r2SCAN meta-GGA predicts that near-interface O vacancy in HfO₂/Ge(001) (4.4 Å into amorphous HfO₂ from interface 2, the lower (001) face of Ge against HfO₂, site bonded to 3 Hf) (remark: one site in one model; shallow levels aren't counted; a lower structure may be missing) has a stable charge across the gap of Ge of 2 e.
HSE06 hybrid DFT gives near-interface O vacancy in GeO₂/Ge(111) (distance to interface 1 = 0.6 Å, in a-GeO₂, Ge coordination number 2) (remark: one site in one model; shallow levels aren't counted) a stable charge across the gap of Ge of 0.00 e.